{"compound": "otherwise H-covered Si(110)", "system": "gain peak (mostly the antisymmetric stretch of H bonded to two Si) in the infrared difference spectrum (after less before, reacting groups only, field normal to the surface, 20 cm-1 line width) of the step SiH2Cl* → SiH* + HCl(g) (at two bonded surface atoms (Ge-SiH2Cl and Ge-H)), 1.3 nm² cell", "method": "r2SCAN+rVV10", "remark": "not checked against measurements; this method's intensities are noisy on Si and Ge, and weak ones by twofold or more; the product may have lower forms", "infrared intensity per cell of a single line as high as the gain peak [km/mol]": 64}
{"compound": "α-cristobalite SiO2(101) with 4.9 single silanols per nm²", "system": "gain peak (mostly the O-H stretch of OH bonded to Hf and Si) in the infrared difference spectrum (after less before, reacting groups only, field normal to the surface, 20 cm-1 line width) of the step Hf-O-H* + SiCl4 → Hf-O-SiCl3* + HCl (earlier: HfCl4 binds at O-H and loses Cl as HCl, then H2O replaces the grafted group's Cl with OH, releasing HCl (three times)), 1.6 nm² cell", "method": "r2SCAN+rVV10", "remark": "not checked against measurements; the product may have lower forms", "infrared intensity per cell of a single line as high as the gain peak [km/mol]": 6.0}